Simulation summary

Q: What does SOGGA give for Mg2Zn2S3Te [R3m, No. 160]?
A: The atomic volume is 23 A^3/atom.

Q: What does EAM (force field) give for the Zr-Ni-Cu-Al compound ZrNiCuAl [F-43m, No. 216] (biaxial ε∥ = +0.75%, (001) plane)?
A: The atomic volume is 15 A^3/atom.

Q: What does PET-OMAD-S (machine-learned potential) give for the Y-Ga-Ag compound Y2GaAg [Fm-3m, No. 225]?
A: The atomic volume is 23 A^3/atom.

Q: What does rVV10 give for the magnesium bismuth telluride MgBi2Te4 [R-3m, No. 166]?
A: The atomic volume is 34 A^3/atom.